According to DFT-PBEsol, MgHgZn2S4 in P-4m2, No. 115 (remark: doubtful) has a total (electronic + ionic) dielectric constant of 11.
According to DFT-r2SCAN, SrCdH2O2F2 in Pm, No. 6 (cell parameters taken from CaCdH2O2F2) has a total (electronic + ionic) dielectric constant of 8.
At the DFT-r2SCAN level, ZnSiPSb in Cc, No. 9 ((001) in-plane biaxial strain of -1.5%) (remark: doubtful) shows a total (electronic + ionic) dielectric constant of 14.
According to DFT-r2SCAN, MgCd5S6 in R3 (on the lattice of MgCd5Se6) has a total (electronic + ionic) dielectric constant of 11.
At the DFT-r2SCAN level, K3H3BrCl2I3 in P1, No. 1 shows a total (electronic + ionic) dielectric constant of 5.
According to DFT-r2SCAN, Ga2BP3 in Cmc21, No. 36 has a total (electronic + ionic) dielectric constant of 11.
According to DFT-r2SCAN, calcium orthosilicate in Fddd, No. 70 has a total (electronic + ionic) dielectric constant of 8.
At the DFT-r2SCAN level, Sr2PtO4 in Cmmm shows a total (electronic + ionic) dielectric constant of 10.